compound  symmetry  case  functional  remark  result
CdAl₂  P3̄m1  -  GGA-PBEsol  -  incompressibility 72 GPa
Sr₂TiPbO₆  P4/mmm  -  HSE06  -  calculated lowest direct bandgap 2.004 eV
ThHf₂O₆  P3̄1m  -  GGA-PBEsol  doubtful: two programs disagree under PBEsol  heat of formation -3.6 eV/atom
ordered LiI₀.₇₅Cl₀.₂₅  Pm3̄m  -  LDA  -  volume per atom 23 A^3/atom
lutetium scandium oxide (LuScO₃)  P3m1  -  LAK  doubtful: the cell is unstable against strain in DFT  C44 88.95 GPa; Poisson's ratio (Voigt–Reuss–Hill average) 0.351; isotropic aggregate VP 5.838 km/s; shear sound speed (polycrystalline) 2.800 km/s; Debye temperature ΘD from the average sound velocity 406.2 K
MnFe₃B₄  Pm  -  revPBE  -  net spin moment 0.7 μ_B/atom
ordered Hf₀.₅Zr₀.₅O₂  P4̄m2  under biaxial strain of +2.4% in the (001) plane  BLYP  -  strain energy Es 20.45 meV per atom; half-trace of the in-plane stress tensor (compression negative) 11.40 GPa
CdSnO3  C2/m  -2.4% uniaxial strain along [010]  TPSS  doubtful  direction-averaged hole mass mh (harmonic mean) 1.220 m_0
NiRhAl₂  P4/mmm  -  r²SCAN  -  DOS near EF (about ±0.2 eV) 0.404 states/eV per atom; mean Fermi velocity ⟨vF⟩ 4.926 10⁵ m/s
Ni3Cd3AlAs  Pmm2  at 2.5 GPa  GGA-PBEsol  -  calculated electronic band gap 0.0 eV
Ba₂TiPbO₆  P4/mmm  under 2.5 GPa pressure  r²SCAN  -  calculated lowest direct bandgap 0.929 eV
Ga₃PAs₂  Cc  -  LDA  -  direction-averaged hole mass mh (harmonic mean) 0.121 m_0